First-principles data

HISS run on C_O + H near the interface of amorphous HfO2 on amorphous InGa3Zn2O8, a-InGa3Zn2O8 side of interface 2, d = 6.8 Å (remark: one site in one model; a metastable level in HSE06; includes a wider rearrangement of the stack; an unsure charge correction; the same calculation in HSE06 missed its lab check) finished: defect level (+4/+3) above EV of a-InGa3Zn2O8 = 2.23 eV